Simulation summary

Formula & Space group & Method & Result \\
\hline
YCu$_{2}$Al$_{2}$ & I4/mmm & DFT-r2SCAN & real permittivity ε′ at 633 nm -4.3; ε$_{2}$ at 633 nm 11 \\
V2Cr3Ge & P63/mmc & DFT-r2SCAN & V/N 12.7 Å3/atom \\
Pt$_{8}$Cu$_{2}$Al & C2/m & DFT-r2SCAN & bare intraband plasma frequency ħω_p 3.27 eV; smallest principal Drude plasma energy ħω_p 3.21 eV; LSPR quality factor −ε′/ε″ (λ = 633 nm) 0.50; solar absorptance of an opaque sample 30 %; T$_{lum}$ (film thickness 10 nm) 16 %; width of the hyperbolic frequency range 0.00 eV \\
Na$_{2}$Sc$_{3}$Cl$_{8}$ & Cm & DFT-r2SCAN & effective mass of holes in the b direction 3.1 m0 \\
V$_{5}$W$_{2}$Ir & I4/mmm & DFT-r2SCAN & V 3d PDOS at E$_{F}$ (states/eV/V atom) 0.41; W 5d PDOS at E$_{F}$ (states/eV/W atom) 0.24; Ir 5d PDOS at E$_{F}$ (states/eV/Ir atom) 0.14 \\
TbZn$_{2}$ & Imma & DFT-r2SCAN & resistivity–mean free path product along the worst axis 16.0 ×10⁻¹⁶ Ω m² \\
NiPd$_{4}$Se$_{8}$ & R$\bar{3}$m & DFT-r2SCAN & μ$_{0M}$ 0.016 T; DOS spin polarization at E$_{F}$ -45 % \\
hexagonal perovskite Ba$_{3}$ZnIr$_{2}$O$_{9}$ & - & DFT-r2SCAN & electron occupation of the 2p subshell per oxygen atom 5.1; VBM-referenced center of mass of the occupied O 2p partial DOS -3.57 eV \\